DFT results

- Ag1 Pd2 Sn1 (P4mm, #99): DFT (PBEsol) (remark: doubtful: the cell is unstable against strain in DFT) elastic constant C11 124.4 GPa, elastic constant C12 140.7 GPa, elastic constant C13 117.9 GPa, elastic constant C33 207.9 GPa, elastic constant C44 30.75 GPa
- B2 O9 S2 (C2, #5): DFT-LDA (remark: doubtful: it includes the strain energy of another functional's geometry) ΔHf -2.0 eV atom⁻¹